AlAuMg2Pd (space group C2/c, monoclinic) was studied in LAK (remark: doubtful: it includes the strain energy of another functional's geometry), where its energy relative to the composition-weighted average of Mg2Pd2Al and Mg2Au2Al in their Immm forms equals -21.88 meV per atom.